Calculated properties

Formula  Case  Theory  Remark  Mean absolute ⁶⁷Zn NQCC (C_Q) over all Zn nuclei [MHz]  Mean zinc-67 quadrupolar coupling magnitude C_Q for the 3 atoms with 3 oxygen nearest neighbours [MHz]  Mean zinc-67 quadrupolar coupling magnitude C_Q for the 17 atoms with 4 oxygen nearest neighbours [MHz]  Mean zinc-67 quadrupolar coupling magnitude C_Q for the 4 atoms with 5 oxygen nearest neighbours [MHz]
a-InGaZnO₄ (low density, 5.53 g/cc)  24 Zn atoms, pristine structure from quench run 3  HSE06 on r2SCAN geometries  such values missed their lab check; a learned potential made the glass  27.7  53.4  24.5  21.8